| Formula | Symmetry | System | Theory | Remark | Segregation energy to the dislocation for charge state 0, sign chosen so that positive means attraction [eV] |
|---|---|---|---|---|---|
| elemental silicon (Si) | Fd-3m, #227 | interstitial N at the full screw dislocation core, Burgers vector 1/2⟨110⟩, line along ⟨110⟩, core structure: glide set, reconstructed with a double period, one defect per 15.4 Å of line | dielectric-dependent r2SCAN hybrid on r2SCAN geometries | the same calculation in r2SCAN missed its lab check | 1.98 |